Simulation summary

| Compound | Symmetry | System | Functional | Remark | Result |
|---|---|---|---|---|---|
| Cs₄NiO₄ | C2/m | - | HSE06 hybrid DFT | - | mean distance from Cs to its 4 nearest neighbours 2.969 Å |
| Ba₂NbO₆Tl | R3̄ | - | r2SCAN meta-GGA | - | calculated widest gap near the Fermi level 2.657 eV; calculated gap between filled and empty levels 2.657 eV |
| In₅Te₆ | C2/m | neutral Te-site vacancy (V(Te)) (site 1 of 2), 33-atom cell, In-rich | r2SCAN meta-GGA | - | formation energy 1.00 eV |
| AlTi₄ | C2/c | Sn atom occupying an Al lattice site (Sn(Al)), 1 in 6 | HSE06 hybrid DFT | doubtful: the average over energy may be far from the value at the Fermi level itself, and can even change the other way | density of states within about 0.4 eV of the Fermi level 0.762 states/eV per atom |
| Ge₄SiSn₇ | P3m1 | neutral Sn-site vacancy (V(Sn)) (site 7 of 7), 36-atom cell, from the pure elements | DFT (PBEsol) | - | formation energy 2.25 eV |
| post-perovskite calcium iridate | - | - | DFT (PBEsol) | - | density of states within about 0.4 eV of the Fermi level 0.504 states/eV per atom; spin polarisation near the Fermi level -4.92 %; largest spin moment on one atom 0.233 μB |
| Nb3WMo6 | P21/m | (010) surface, 8.9 Å film | HSE06 hybrid DFT | - | density of states within about 0.2 eV of the Fermi level 0.584 states/eV per atom |
| Ba₂LaO₆Ta | R3̄ | Pb atom occupying a La lattice site (Pb(La)), 1 in 4 | DFT (PBEsol) | - | lattice constant a 6.099 Å; lattice constant c 14.64 Å; mean distance from the doped site to its 6 nearest neighbours 2.333 Å; change in volume per atom -0.827 % |
| Ge₃LaPt | I4mm | (100) surface plane, 4.5 Å film | r²SCAN+SOC | - | work function 4.29 eV |
| Mo3Al8 | C2/m | - | vdW-DF2 | - | density of states within about 0.4 eV of the Fermi level 0.196 states/eV per atom |
| HfS₈Sn₂Zr | P2/m | - | HSE06+D3(BJ) | - | calculated band gap 0.81 eV |
| As₃GaIn₇P₅ | P3m1 | neutral In-site vacancy (V(In)) (site 1 of 7), 48-atom cell | r2SCAN meta-GGA | - | mean outward shift of the defect site's first shell of neighbours -0.261 Å; largest shift of a host atom 0.437 Å |
| AuIr₂Zn₃ | Cmmm | neutral Ir-site vacancy (V(Ir)), 24-atom cell | DFT (PBEsol) | - | density of states within about 0.4 eV of the Fermi level 0.310 states/eV per atom |
| Pt3CuAl6 | P3m1 | neutral B interstitial, 40-atom cell | r2SCAN meta-GGA | - | density of states within about 0.4 eV of the Fermi level 0.174 states/eV per atom |
| Ta2PdC | R-3m | neutral C vacancy, 28-atom cell, from the pure elements | r²SCAN+SOC | doubtful: it includes the strain energy of another functional's geometry | formation energy 2.43 eV |
| PdTi₂Zn | I4/mmm | - | PET-MAD-S 1.6 (machine-learned potential) | - | formation energy -0.38 eV per atom |
| Sc5Ge3 | P63/mcm | Na substituting for Sc (15-fold site), 1 in 20 | r²SCAN+D3(BJ) | - | substitution energy 1.99 eV |
| Pt2SeS | P4/mmm | - | DFT (PBEsol) | - | transverse speed of sound in a polycrystal 1.652 km/s; elastic Debye temperature 218.3 K |
| SSeTa | - | Br atom occupying a S lattice site (Br(S)) in a sheet, 1 in 12 | DFT-LDA | doubtful: it includes the strain energy of another functional's geometry | substitution energy -0.43 eV |
| NbRu₂Ta₃ | Amm2 | - | vdW-DF3-opt2 | - | calculated band gap 0.00 eV |
| Mn2Au10AlIn | I4/mmm | - | DFT-LDA | - | density of states within about 0.4 eV of the Fermi level 0.479 states/eV per atom; spin polarisation near the Fermi level -34.64 %; largest spin moment on one atom 4.011 μB |
| F₆GeTe₂Zn₃ | C2 | Bi atom occupying a Te lattice site (Bi(Te)), 25% Bi | HSE06 hybrid DFT | - | calculated widest gap near the Fermi level 1.589 eV; calculated gap between filled and empty levels 0.000 eV |
| alpha-polonium | - | (110) surface plane, 11.7 Å film | DFT (PBEsol) | doubtful | density of states within about 0.2 eV of the Fermi level 0.518 states/eV per atom |
| Fe₁₀Si | - | (100) film, about 10 Å thick | r2SCAN meta-GGA | - | magnetic moment 2.38 μB per atom |